Simulation summary

crystal; symmetry; system; functional; remark; result
hydrogen-passivated Ge(100)-2×1 surface with one hydrogen atom on each dimer atom; -; etch step (*Ge)2(*GeH)GeH + HCl(g) → (*Ge)2GeHCl + *GeH2 (HCl breaking the Ge-Ge dimer bond), 1.28 nm² slab model; HSE06-D3(BJ)//r2SCAN+rVV10; not checked against measurements; "energy of adsorption before reaction (negative = favourable) -0.19 eV; relative energy of the product (separated reactants = 0) -0.58 eV"
atomic S adsorbed on α-quartz SiO2(0001) with 9.7 geminal silanols per nm²; -; coverage 0.70 per nm², reacted: SOH (with OH from the surface, on Si); RPBE-D3//r2SCAN+rVV10; "the same calculation in r2SCAN+rVV10 missed its lab check; other products may be lower"; reactive adsorption energy from the gas (negative if exothermic) -1.09 eV
CH3OH* → CH3O* + H* on Ir(211); -; -; RPBE//rev-vdW-DF2; not checked against measurements; energy of reaction with all species adsorbed separately -0.69 eV
wurtzite-type ZnO with sodium substituted on 25% and gallium on 25% of the cation sites; -; zero stress, one Zn24Na12Ga12O48 special quasirandom structure (SQS), single-domain; r2SCAN+rVV10; the gap is narrow, which makes responses unsure; "frozen-ion piezoelectric stress coefficient e33 -0.45 C m⁻²; ionic contribution to the piezoelectric coefficient e33 1.69 C m⁻²; elastic constant C33 without internal-strain relaxation 278 GPa"
Al2La; Fd-3m; interstitial C; PBEsol; not checked against measurements; "defect formation energy relative to the lowest-energy C site at the Al-rich limit where a native defect becomes spontaneous 0.00 eV; defect formation energy relative to the lowest-energy C site at the La-rich limit where a native defect becomes spontaneous 0.00 eV; defect formation energy relative to the lowest-energy C site, with chemical potentials halfway between their extremes 0.00 eV"
gaseous IrO2Cl; -; name: chlorodioxoiridium; PBE0-D3(BJ)//ωB97X-D3(BJ); "not checked against measurements; the double hybrid and the other functionals disagree"; vertical IE 10.54 eV
amorphous InGaZnO4 with a low mass density of 5.24 g cm⁻³; -; In atom (bonded to 5 O at 2.04 to 2.14 Å), quenched structure 4, no defects; HSE06 on r2SCAN geometries; "such values missed their lab check, which had only other elements; a learned potential made the glass"; nuclear quadrupole interaction constant C_Q(¹¹⁵In) 225 MHz
amorphous SiBCN network in which 8% of the atoms are hydrogen (simulation cell Si28B24N54C8H10); -; reaction Si-N + NH3 → Si-NH2 + H-N of one molecule with one Si-N bond, attack on Si bonded to 2 N and 1 C, at one 1.71 Å bond chosen for a low-energy TS, the leaving N linking 3 Si with angles of 112° and 114° to that bond; rev-vdW-DF2 on r2SCAN+rVV10 geometries; "the same calculation in r2SCAN+rVV10 missed its lab check on reaction energies; the glass is a bond-switching model; this glass's gap and easiest reactions may be those of defects; the attacked bond doesn't fully break"; ΔE_rxn (vs. free molecule + empty glass, negative = favourable) -0.77 eV
otherwise H-saturated Si(001)(2×1) containing SB steps without rebonding; -; reaction SiH3CH3(g) → SiH2CH3* + H* (dissociative adsorption) at two neighbouring atoms of a step's edge (bare Si and bare Si), lateral cell area of 4.73 nm²; RPBE//r2SCAN+rVV10; "r2SCAN+rVV10 missed its lab check on barriers; a spin crossing wasn't calculated"; "activation energy from the adsorbed state 0.13 eV; relative energy of the transition state (zero = separated reactants) 0.42 eV; ΔE‡_rev 2.07 eV; overall activation energy, largest rise from any state to a later one 0.42 eV"
bare Ru(0001); -; "reaction Hf(NMe2)4 → Hf(NMe2)3* + NMe2* (Hf(NMe2)4 = tetrakis(dimethylamido)hafnium) at a full inhibitor layer of methanesulfonic acid (bound by MeSO3H → CH3SO3* + ½ H2; 5.7 per nm²), 1.57 nm² cell"; rev-vdW-DF2//r2SCAN+rVV10; "not checked against measurements; a structure isn't fully relaxed; an inhibitor lifts off the surface, over an unknown barrier; from a constrained structure, not a true saddle; includes a rearrangement of the surface; the inhibitors move aside, over an unknown barrier"; "ΔETS (vs. separated reactants) 3.37 eV; activation barrier from the adsorbed state 3.95 eV; inhibitor-induced shift in transition-state energy (inhibited minus uninhibited surface, each at its best site) 5.93 eV"
tantalum; Im-3m, #229; under uniaxial strain perpendicular to (100), in-plane lattice parameters fixed; RPBE; past the first instability in r2SCAN; "Cauchy stress at 21% tensile strain 27.9 GPa; Cauchy stress at 24% tensile strain 29.4 GPa; Cauchy stress at 27% tensile strain 30.2 GPa; Cauchy stress at 30% tensile strain 30.7 GPa"
decomposition of surface-bound NH3 to surface-bound NH2 and H on Mo(110) with 1.1 coadsorbed C6H6 per nm²; -; lateral cell area: 1.75 nm²; harmonic transition-state theory on r2SCAN+rVV10//rev-vdW-DF2; "the same calculation in rev-vdW-DF2 missed its lab check on clean surfaces' barriers; any barrier to entering the layer is left out"; log10 of the unblocked reaction probability per gas-surface encounter at 300 °C (no blocking by the layer) -0.1
gas-phase dissociation Al(EtCp)Me2 → Al(EtCp)Me + CH3; -; -; B2GP-PLYP-D3(BJ)//ωB97X-D3(BJ); not checked against measurements; bond dissociation energy at 0 K 3.23 eV
polar orthorhombic (Pca21) ZrO2 with C on 3.12% of the cation sites; -; σ = 0, Zr31CO64 SQS (one configuration), monodomain, direction 1 = longest axis, direction 3 = +P defined from the fluorite structure; PBEsol; not checked against measurements; "33 component of the piezoelectric stress tensor e -1.18 C m⁻²; 31 component of the piezoelectric stress tensor e -1.35 C m⁻²; 32 component of the piezoelectric stress tensor e -1.53 C m⁻²; 15 component of the piezoelectric stress tensor e -0.23 C m⁻²; 24 component of the piezoelectric stress tensor e 0.64 C m⁻²"
2H-aluminum nitride; -; nitrogen on the aluminum site, charge +3, spin 1/2, about Cs symmetry, nucleus: N with 3 N at 1.31 to 1.38 Å, part of the defect, 2.82 Å from the atom with the most spin; r2SCAN on HSE06 geometries; in a test radical the isotropic part was over 25% off the all-electron value; "a_iso(¹⁴N) 2.14 MHz; axial part b of the ¹⁴N hyperfine interaction (A∥ = a_iso + 2b) 0.56 MHz"
gaseous SnBr3I; -; name: tribromoiodotin; binary-encounter-Bethe (BEB) theory on Hartree-Fock orbitals with an ωB97M-V threshold; not checked against measurements; "electron-impact ionisation rate coefficient for Maxwellian electrons at kT = 2 eV 6.2e-16 m³/s; electron-impact ionisation rate coefficient for Maxwellian electrons at kT = 3 eV 5.2e-15 m³/s; electron-impact ionisation rate coefficient for Maxwellian electrons at kT = 5 eV 3.3e-14 m³/s; electron-impact ionisation rate coefficient for Maxwellian electrons at kT = 10 eV 1.6e-13 m³/s"